Calculated properties

Q: What does an independent-particle absorption spectrum (r2SCAN, shifted to HSE06's gap) give for Cs2 Ga1 H4 In1 [P21/m] (gap: HSE06, wavelength: 589, thickness: 500)?
A: The calculated height of the onset of absorption above the band gap is 0.05 eV, the spread of the onset of absorption between polarisations is 2.28 eV, the absorption coefficient at 589 nm is 20.08 per μm, the limiting solar efficiency of a film 500 nm thick is 29.9 %, the refractive index at 589 nm is 2.21 and the birefringence at 589 nm is 0.778.

Task: estimate the an independent-particle absorption spectrum (r2SCAN, shifted to G0W0's gap) result for La2 S2 Se1 [Pnma] (gap: G0W0, wavelength: 589, thickness: 500).
Answer: calculated height of the onset of absorption above the band gap 0.57 eV, refractive index at 589 nm 2.86 and birefringence at 589 nm 0.075

Task: estimate the an independent-particle absorption spectrum (PBE, shifted to HSE06's gap) result for Na1 S2 Tb1 [R-3m] (gap: HSE06, wavelength: 589, thickness: 500) (remark: 4f levels left out).
Answer: calculated height of the onset of absorption above the band gap 0.87 eV, spread of the onset of absorption between polarisations 0.01 eV, absorption coefficient at 589 nm 0.00 per μm, limiting solar efficiency of a film 500 nm thick 0.1 %, refractive index at 589 nm 2.42 and birefringence at 589 nm 0.160

Task: estimate the an independent-particle absorption spectrum (r2SCAN, shifted to HSE06's gap) result for YBiO2I2 [P4mm] (gap: HSE06, wavelength: 775, thickness: 500).
Answer: calculated height of the onset of absorption above the band gap 0.49 eV, spread of the onset of absorption between polarisations 0.15 eV, absorption coefficient at 775 nm 0.00 per μm, limiting solar efficiency of a film 500 nm thick 2.6 %, refractive index at 775 nm 2.46 and birefringence at 775 nm 0.181

Task: estimate the an independent-particle absorption spectrum (r2SCAN, shifted to HSE06's gap) result for ZnBeS2 [I-42d] (gap: HSE06, wavelength: 589, thickness: 500).
Answer: calculated height of the onset of absorption above the band gap 0.64 eV, spread of the onset of absorption between polarisations 0.03 eV, absorption coefficient at 589 nm 0.00 per μm, limiting solar efficiency of a film 500 nm thick 0.0 % and Abbe number 26.1

Q: What does an independent-particle absorption spectrum (r2SCAN+D4, shifted to HSE06's gap) give for C2 Cl2 O2 Pt1 [Cmcm] (gap: HSE06, wavelength: 589, thickness: 500)?
A: The calculated height of the onset of absorption above the band gap is 0.00 eV, the spread of the onset of absorption between polarisations is 0.35 eV, the absorption coefficient at 589 nm is 0.00 per μm, the limiting solar efficiency of a film 500 nm thick is 0.0 %, the refractive index at 589 nm is 1.83 and the birefringence at 589 nm is 0.256.

Task: estimate the an independent-particle absorption spectrum (r2SCAN+rVV10, shifted to HSE06's gap) result for I1 Li1 Sn1 Te1 [P4/mmm] (gap: HSE06, wavelength: 589, thickness: 500).
Answer: calculated height of the onset of absorption above the band gap 0.03 eV, spread of the onset of absorption between polarisations 0.37 eV, absorption coefficient at 589 nm 77.69 per μm, limiting solar efficiency of a film 500 nm thick 12.2 % and birefringence at 589 nm 1.662

Q: What does an independent-particle absorption spectrum (r2SCAN+U, shifted to HSE06's gap) give for tetragonal spinel MgMn2O4 (gap: HSE06, wavelength: 589, thickness: 500)?
A: The calculated height of the onset of absorption above the band gap is 0.09 eV, the spread of the onset of absorption between polarisations is 0.17 eV, the absorption coefficient at 589 nm is 0.00 per μm, the limiting solar efficiency of a film 500 nm thick is 2.5 %, the refractive index at 589 nm is 2.08 and the birefringence at 589 nm is 0.309.

Q: What does an independent-particle absorption spectrum (r2SCAN+rVV10, shifted to HSE06's gap) give for C2 I9 La5 [Iba2] (gap: HSE06, wavelength: 589, thickness: 500)?
A: The calculated height of the onset of absorption above the band gap is 0.05 eV, the refractive index at 589 nm is 2.90 and the birefringence at 589 nm is 0.614.

Task: estimate the an independent-particle absorption spectrum (r2SCAN+rVV10, shifted to HSE06's gap) result for Cl1 I4 In1 Sn2 [Fmm2] (gap: HSE06, wavelength: 589, thickness: 500).
Answer: calculated height of the onset of absorption above the band gap 0.42 eV, spread of the onset of absorption between polarisations 0.23 eV, absorption coefficient at 589 nm 0.00 per μm, limiting solar efficiency of a film 500 nm thick 12.8 %, refractive index at 589 nm 3.03 and birefringence at 589 nm 0.316

Q: What does an independent-particle absorption spectrum (r2SCAN+rVV10, shifted to HSE06's gap) give for Bi1 Br5 Ca4 [C2/m] (gap: HSE06, wavelength: 589, thickness: 500)?
A: The calculated height of the onset of absorption above the band gap is 0.05 eV, the spread of the onset of absorption between polarisations is 1.30 eV, the absorption coefficient at 589 nm is 3.59 per μm, the limiting solar efficiency of a film 500 nm thick is 24.1 %, the refractive index at 589 nm is 2.17 and the birefringence at 589 nm is 0.033.

Q: What does an independent-particle absorption spectrum (r2SCAN+D4, shifted to HSE06's gap) give for SbBr4Cl [P-1] (gap: HSE06, wavelength: 589, thickness: 500)?
A: The calculated height of the onset of absorption above the band gap is 0.09 eV, the refractive index at 589 nm is 2.86 and the birefringence at 589 nm is 1.048.

Q: What does DFT-r2SCAN give for H4 Mg2 Ni1 [C2/c] (gap: own, wavelength: 589, thickness: 500)?
A: The calculated height of the onset of absorption above the band gap is 0.29 eV, the calculated Kane energy of the transition across the least direct gap is 0.03 eV, the refractive index at 589 nm is 3.07 and the birefringence at 589 nm is 0.092.

Q: What does an independent-particle absorption spectrum (r2SCAN, shifted to HSE06's gap) give for monoclinic GeAs [C2/m] (gap: HSE06, wavelength: 589, thickness: 500)?
A: The calculated height of the onset of absorption above the band gap is 0.24 eV, the spread of the onset of absorption between polarisations is 0.52 eV, the absorption coefficient at 589 nm is 17.84 per μm, the limiting solar efficiency of a film 500 nm thick is 21.1 %, the refractive index at 589 nm is 4.70 and the birefringence at 589 nm is 0.910.

Q: What does DFT-r2SCAN give for S3 Zr1 [P21/m] (gap: own, wavelength: 589, thickness: 500)?
A: The calculated height of the onset of absorption above the band gap is 0.43 eV, the calculated Kane energy of the transition across the least direct gap is 0.00 eV, the refractive index at 589 nm is 3.28 and the birefringence at 589 nm is 0.870.

Q: What does r2SCAN+U give for ilmenite-type CoMnO3 (gap: own, wavelength: 589, thickness: 500)?
A: The calculated height of the onset of absorption above the band gap is 0.03 eV, the calculated Kane energy of the transition across the least direct gap is 0.23 eV, the spread of the onset of absorption between polarisations is 0.14 eV, the absorption coefficient at 589 nm is 11.24 per μm, the limiting solar efficiency of a film 500 nm thick is 30.7 % and the refractive index at 589 nm is 2.95.